Calculated properties

r²SCAN predicts that Ga2O3 (R-3c, No. 167) (α-Al2O3 structure type, shear plane (0001), shear direction [-1100], other σij = 0) (remark: past the first instability in r2SCAN) has a min. Ga-O distance at max. stress (neighbors defined at zero strain) of 1.85 Å and a d_max(Ga–O) at peak stress over pairs that are neighbors at zero strain of 2.49 Å.